When the reaction O-H* + GeCl4 → O-GeCl3* + HCl on amorphous Al2O3 with 7.2 OH per nm² (1.11 nm² cell) is calculated with optB88-vdW//r2SCAN+rVV10 (remark: r2SCAN+rVV10 missed its lab check on barriers; one patch of a glass that a learned potential made; the slab has a lower form), the apparent activation energy relative to the separated reactants is -0.71 eV. When the reaction O-H* + Hf(OtBu)4 → O-Hf(OtBu)3* + tBuOH (Hf(OtBu)4 = tetrakis(tert-butoxo)hafnium) at a full inhibitor layer of trimethoxy(propyl)silane (bound by Si(nPr)(OMe)3 + H* → SiC5H13O2* + CH4O; 2.5 per nm²), less one molecule per cell, on amorphous HfO2 with 6.7 OH per nm² (1.19 nm² cell) is calculated with rev-vdW-DF2//r2SCAN+rVV10 (remark: not checked against measurements; from a constrained structure, not a true saddle; one patch of a glass that a learned potential made; the top may be a constrained point on the way into the layer), the apparent activation energy relative to the separated reactants is 0.27 eV and the ETS(inhibited) − ETS(uninhibited), each at its best site is 1.78 eV.